HSE06 on r2SCAN geometries predicts that an ordered substitutional alloy with Sc occupying 1/8 of the In sites in indium phosphide [F-43m] (cell formula In7ScP8, SG F-43m, charge 0, tensile axis [111], other σ_ij = 0) (remark: not checked against measurements; earlier instabilities weren't tested) has an ideal tensile strength (estimated at r2SCAN's peak strain) of 12.3 GPa.
PBEsol predicts that zirconia [P4_2/nmc] (tetragonal structure, in tension along [001], other stresses relaxed) (remark: the same calculation in r2SCAN missed its lab check; in r2SCAN an instability sets in before the peak) has an ideal tensile strength (first peak of the true stress) of 18.3 GPa.
r2SCAN predicts that diplatinum silicide [I4/mmm] (under [110] uniaxial tensile stress) (remark: this method missed its lab check; the crystal gives way abruptly) has an ideal tensile strength (first peak of the true stress) of 6.10 GPa.
r2SCAN predicts that RuAl [Pm-3m] (in tension along [221], other stresses relaxed) (remark: this method missed its lab check; run without spin, though a magnetic state lies lower at the highest stress; in r2SCAN an instability sets in before the peak) has an ideal tensile strength (first peak of the true stress) of 27.0 GPa and a ratio of the ideal strength to the Young's modulus of 0.084.
PBEsol gives Al3Ru2 [I4/mmm] (Os2Al3 structure, under uniaxial tensile stress along [100]) (remark: the same calculation in r2SCAN missed its lab check) an ideal tensile strength (first peak of the true stress) of 20.6 GPa.
PBEsol predicts that the interstitially C-doped Σ3 (111)[1-10] symmetric tilt GB in bcc Mo (0.17 nm² of boundary per C atom, tensile test along the boundary normal at T = 0 K, in-plane lattice constants held fixed, 30-site bicrystal, shortest in-plane dimension 4.5 Å, boundary separation 14 Å) (remark: not checked against measurements; a rearranged structure's, as it gave way in part first, so it may depend much on the loading steps; usually a few % past an instability) has an ideal tensile strength (the highest normal stress) of 41.1 GPa.
HSE06 on r2SCAN geometries gives silicon carbide [P6_3mc] (4H, tensile loading ∥ [10-10], uniaxial stress state) (remark: the same calculation in r2SCAN missed its lab check) an ideal tensile strength (estimated at r2SCAN's peak strain) of 56.3 GPa.
r2SCAN predicts that an ordered substitutional alloy with Sn occupying 1/32 of the Si sites in silicon [Fd-3m] (cell formula Si31Sn, SG I-43m, charge 0, tensile axis [111], other σ_ij = 0) (remark: not checked against measurements; earlier instabilities weren't tested) has an ideal tensile strength (first peak of the true stress) of 20.4 GPa, an engineering tensile strain at the peak stress of 17.5 % and a change in the ideal tensile strength from the pure host's of -4.5 %.
RPBE gives the Σ5 (310)[001] symmetric tilt grain boundary in fcc Cu (tensile test perpendicular to the GB plane at 0 K with fixed in-plane lattice parameters, 40-site bicrystal 3.6 Å wide at its narrowest, GBs 12 Å apart, E_cut = 450 eV) (remark: not checked against measurements; usually a few % past an instability) an ideal tensile strength (the highest normal stress) of 12.7 GPa.
r2SCAN predicts that titanium disilicide [Fddd] (C54-type structure, setting with b < a < c, [011] tensile loading, remaining stresses relaxed to zero) (remark: this method missed its lab check; in r2SCAN an instability sets in before the peak) has an ideal tensile strength (first peak of the true stress) of 28.4 GPa and a ratio of the ideal strength to the Young's modulus of 0.081.
RPBE gives tantalum [Im-3m] (under [110] uniaxial tensile stress) (remark: the same calculation in r2SCAN missed its lab check; in r2SCAN an instability sets in before the peak) an ideal tensile strength (first peak of the true stress) of 31.9 GPa.
RPBE predicts that TiN [Fm-3m] (in tension along [211], other stresses relaxed) (remark: the same calculation in r2SCAN missed its lab check) has an ideal tensile strength (first peak of the true stress) of 35.4 GPa.
optB88-vdW gives carbon [P6_3/mmc] (graphite-type structure, uniaxial tension along [0001], all other stress components relaxed) (remark: the same calculation in r2SCAN+rVV10 missed its lab check) an ideal tensile strength (first peak of the true stress) of 2.36 GPa.
RPBE gives the Σ5 (310)[001] symmetric tilt grain boundary in fcc Ag (tensile test perpendicular to the GB plane at 0 K with fixed in-plane lattice parameters, 40-site bicrystal 4.1 Å wide at its narrowest, GBs 13 Å apart, E_cut = 450 eV) (remark: not checked against measurements; usually a few % past an instability) an ideal tensile strength (the highest normal stress) of 6.0 GPa.
PBEsol predicts that LiNbO3 [R3c] (LiNbO3-type structure, in tension along [2-1-13], other stresses relaxed) (remark: the same calculation in r2SCAN missed its lab check) has an ideal tensile strength (first peak of the true stress) of 9.80 GPa.
r2SCAN predicts that tungsten [Im-3m] (uniaxial tension along [100] superimposed on a constant hydrostatic pressure of 4 GPa, other stress components relaxed, stress and strain relative to the hydrostatic state) (remark: not checked against measurements) has an ideal tensile strength (first peak of the true stress) of 33.6 GPa and an engineering tensile strain at the peak stress of 15 %.
r2SCAN gives gallium arsenide [F-43m] ([100] tensile test under a steady hydrostatic tensile preload of 2 GPa, otherwise free to deform, stress and strain zeroed after preloading) (remark: not checked against measurements) an ideal tensile strength (first peak of the true stress) of 19.0 GPa and an engineering tensile strain at the peak stress of 32.5 %.
HSE06 on r2SCAN geometries predicts that an ordered substitutional alloy with Zn occupying 1/8 of the Al sites in aluminum nitride [P6_3mc] (WZ structure, P3m1 Al7ZnN8 cell, charge state q = 0, tension ∥ [0001], other σ_ij = 0) (remark: not checked against measurements; earlier instabilities weren't tested) has an ideal tensile strength (estimated at r2SCAN's peak strain) of 40.2 GPa.
HSE06 on r2SCAN geometries predicts that germanium [Fd-3m] (under [221] uniaxial tensile stress) (remark: the same calculation in r2SCAN missed its lab check; a rough estimate, from a coarse k-mesh) has an ideal tensile strength (estimated at r2SCAN's peak strain) of 14.8 GPa.
PBEsol predicts that the Σ3 (111)[1-10] symmetric tilt grain boundary in fcc Ir (tensile test perpendicular to the GB plane at 0 K with fixed in-plane lattice parameters, 12-site bicrystal 2.7 Å wide at its narrowest, GBs 13 Å apart, E_cut = 450 eV) (remark: not checked against measurements; usually a few % past an instability) has an ideal tensile strength (the highest normal stress) of 50.3 GPa.
HSE06 on r2SCAN geometries predicts that an ordered alloy with Sc on 1 of 6 Ga sites in GaN [P63mc] (wurtzite structure, neutral Ga5ScN6 cell of symmetry P31m, in tension along [0001], other stresses relaxed) (remark: not checked against measurements; earlier instabilities weren't tested) has an ideal tensile strength (estimated at r2SCAN's peak strain) of 30.4 GPa.
r2SCAN gives cobalt disilicide [Fm-3m] (fluorite structure, [100] tension at a constant hydrostatic pressure of 8 GPa, other stress components relaxed, stress and strain relative to the hydrostatic state) (remark: not checked against measurements; run without spin, though a magnetic state lies lower at the highest stress; in r2SCAN an instability sets in before the peak) an ideal tensile strength (first peak of the true stress) of 51.2 GPa and an engineering tensile strain at the peak stress of 60 %.
PBEsol gives scandium trialuminide [Pm-3m] (Cu3Au-type (L1_2), tensile loading in the [100] direction, zero transverse and shear stresses) (remark: the same calculation in r2SCAN missed its lab check; in r2SCAN an instability sets in before the peak) an ideal tensile strength (first peak of the true stress) of 18.4 GPa.
RPBE predicts that cobalt [P6_3/mmc] (uniaxial tension along [2-1-10] superimposed on a constant hydrostatic pressure of 4 GPa, other stress components relaxed, stress and strain relative to the hydrostatic state) (remark: not checked against measurements; the functionals may not fail in the same way) has an ideal tensile strength (first peak of the true stress) of 9.83 GPa and an engineering tensile strain at the peak stress of 7.0 %.
PBEsol gives nickel monosilicide [Pnma] (structure type MnP, lattice parameters b < a < c, [101] tensile test under uniaxial stress conditions) (remark: the same calculation in r2SCAN missed its lab check; not well converged with the k-mesh, so an early peak may not be real; the crystal gives way abruptly) an ideal tensile strength (first peak of the true stress) of 5.52 GPa.
PBEsol predicts that AuAl2 [Fm-3m] (fluorite-type structure, in tension along [100], other stresses relaxed) (remark: the same calculation in r2SCAN missed its lab check; in r2SCAN an instability sets in before the peak) has an ideal tensile strength (first peak of the true stress) of 20.2 GPa.
PBEsol predicts that ruthenium [Fm-3m] (under [100] uniaxial tensile stress) (remark: the same calculation in r2SCAN missed its lab check; in r2SCAN an instability sets in before the peak) has an ideal tensile strength (first peak of the true stress) of 51.6 GPa.
r2SCAN gives Al3Pd2 [P-3m1] (D513 structure, in tension along [0001], other stresses relaxed) (remark: this method missed its lab check) an ideal tensile strength (first peak of the true stress) of 16.9 GPa and a ratio of the ideal strength to the Young's modulus of 0.069.
PBEsol predicts that tungsten disilicide [I4/mmm] (C11b structure, [001] tension at a constant hydrostatic pressure of 8 GPa, other stress components relaxed, stress and strain relative to the hydrostatic state) (remark: not checked against measurements; in r2SCAN an instability sets in before the peak) has an ideal tensile strength (first peak of the true stress) of 42.9 GPa and an engineering tensile strain at the peak stress of 20 %.